{"formula": "wurtzite AlP(10-10) surface", "sg": "P63mc", "case": "thickness t = 13.5 Å", "xc": "DFT-LDA", "remark": "doubtful: it includes the strain energy of another functional's geometry", "surface formation energy [J m-2]": 0.9}
{"formula": "trigonal CdMgO3Zn(11-20) surface", "sg": "P3m1", "case": "thickness t = 7.7 Å", "xc": "DFT (PBEsol)", "surface formation energy [J m-2]": 1.6}
{"formula": "anti-CdCl2-type Cs2O", "sg": "R-3m", "case": "(11-20) surface, 6.2 Å film", "xc": "SevenNet-0+D3(BJ) (machine-learned potential)", "surface formation energy [J m-2]": 0.3}
{"formula": "hexagonal CGeSn2(10-10) surface", "sg": "P63mc", "case": "thickness t = 6.8 Å", "xc": "DFT (PBEsol)", "surface formation energy [J m-2]": 0.7}
{"formula": "tetragonal AsNb(100) surface", "sg": "I41md", "case": "thickness t = 5.2 Å", "xc": "SCAN", "remark": "doubtful: it includes the strain energy of another functional's geometry", "surface formation energy [J m-2]": 2.5}
{"formula": "cubic GeSe2(110) surface", "sg": "Pa-3", "case": "thickness t = 9.6 Å", "xc": "DFT (PBEsol)", "surface formation energy [J m-2]": 0.2}
{"formula": "rhombohedral Cl3Cs2I3Pt(11-20) surface", "sg": "R3m", "case": "thickness t = 4.0 Å", "xc": "DFT (PBE)", "surface formation energy [J m-2]": 0.1}
{"formula": "GaAlNP", "sg": "P3m1", "case": "(11-20) surface, 7.0 Å film", "xc": "PET-MAD-S 1.6 (machine-learned potential)", "surface formation energy [J m-2]": 0.5}
{"formula": "rhombohedral As3Ga5P2(11-20) surface", "sg": "R3m", "case": "thickness t = 3.9 Å", "xc": "MACE-MPA-0 (machine-learned potential)", "surface formation energy [J m-2]": 0.6}
{"formula": "Pt2In3Al", "sg": "Cmmm", "case": "(010) surface, 18.8 Å film", "xc": "DFT-LDA", "remark": "doubtful: it includes the strain energy of another functional's geometry", "surface formation energy [J m-2]": 1.5}
{"formula": "GaAlPAs", "sg": "P3m1", "case": "(11-20) surface, 7.9 Å film", "xc": "DFT (PBEsol)", "surface formation energy [J m-2]": 0.7}
{"formula": "rhombohedral CGeSi2(11-20) surface", "sg": "R3m", "case": "thickness t = 6.9 Å", "xc": "DFT (PBEsol)", "remark": "doubtful: it includes the strain energy of another functional's geometry", "surface formation energy [J m-2]": 0.7}
{"formula": "Zr2NbMoC4", "sg": "C2/m", "case": "(010) surface, 8.0 Å film", "xc": "r2SCAN meta-GGA", "remark": "doubtful: it includes the strain energy of another functional's geometry", "surface formation energy [J m-2]": 3.0}
{"formula": "monoclinic O2Si(010) surface", "sg": "Cc", "case": "thickness t = 8.8 Å", "xc": "PET-OMat-S (machine-learned potential)", "surface formation energy [J m-2]": 1.7, "measured": "O2Si (phase not stated): mean surface energy 0.287 J/m² (surface free energy in vacuo)"}
{"formula": "rhombohedral GeSe", "sg": "R3m", "case": "(11-20) surface, 15.7 Å film", "xc": "DFT (PBEsol)", "surface formation energy [J m-2]": 0.4}
{"formula": "InGaO3", "sg": "R-3", "case": "(0001) surface, 9.4 Å film", "xc": "PBE+D3(BJ)", "remark": "doubtful: it includes the strain energy of another functional's geometry", "surface formation energy [J m-2]": 1.4}
{"formula": "Al2O3", "sg": "R3m", "case": "(11-20) surface, 4.5 Å film", "xc": "DFT-LDA", "remark": "doubtful: it includes the strain energy of another functional's geometry", "surface formation energy [J m-2]": 2.2, "measured": "Al2O3 (phase not stated): mean surface energy 0.905 J/m² (polycrystal)"}
{"formula": "trigonal CSi3(11-20) surface", "sg": "P3m1", "case": "thickness t = 8.4 Å", "xc": "r2SCAN meta-GGA", "surface formation energy [J m-2]": 0.7}
{"formula": "orthorhombic C2Ge3Si5(100) surface", "sg": "Imm2", "case": "thickness t = 7.0 Å", "xc": "DFT (PBEsol)", "surface formation energy [J m-2]": 1.1}
{"formula": "α-SSn(010) surface", "sg": "Pnma", "case": "thickness t = 8.0 Å", "xc": "PBE+rVV10L", "remark": "doubtful: it includes the strain energy of another functional's geometry", "surface formation energy [J m-2]": 0.5}
{"formula": "L10 CoNi(110) surface", "case": "thickness t = 5.1 Å", "xc": "DFT-LDA", "remark": "doubtful: it includes the strain energy of another functional's geometry", "surface formation energy [J m-2]": 3.1}
{"formula": "trigonal AlBN2(11-20) surface", "sg": "P3m1", "case": "thickness t = 4.3 Å", "xc": "DFT (PBE)", "remark": "doubtful: it includes the strain energy of another functional's geometry", "surface formation energy [J m-2]": 1.4}
{"formula": "rhombohedral AlInSb2(11-20) surface", "sg": "R3m", "case": "thickness t = 4.5 Å", "xc": "PET-MAD-S 1.6 (machine-learned potential)", "surface formation energy [J m-2]": 0.5}
{"formula": "hexagonal AsBeNa(11-20) surface", "sg": "P63/mmc", "case": "thickness t = 7.6 Å", "xc": "DFT (PBEsol)", "surface formation energy [J m-2]": 0.9}